Simulation summary

## cubic Cu (space group Fm-3m), substitutional-interstitial Si-C pair (Si on the Cu site), 108-site supercell, 3.29 Å apart, sharing 3 host neighbours, C beside 6 Cu
RPBE on rescaled r²SCAN geometries results
remark: not checked against measurements
binding energy (positive for attraction): -0.086 eV